Simulation summary

With SevenNet-l3i5 (machine-learned potential), we obtain for Al₂CdO₄ (Cmcm, no. 63) a volume of 10 A^3/atom. With DFT (PBEsol), we obtain for Cu₆GeZn (P6̄m2, no. 187) (+2% axial strain in the [0001] direction) a volume of 12 A^3/atom.